With DFT (PBEsol), we obtain for Sn$_{2}$GeSi (P$\bar{4}$m2) (P = 6 GPa) (remark: without LO-TO splitting) a highest-frequency Γ mode without LO–TO splitting of 370 cm⁻¹.
With rigid-ion Morse (force field), we obtain for TiSiO$_{4}$ (Cmmm) (-2.25% (010) biaxial strain, out-of-plane dimension fixed) (remark: without LO-TO splitting) a highest-frequency Γ mode without LO–TO splitting of 1011 cm⁻¹.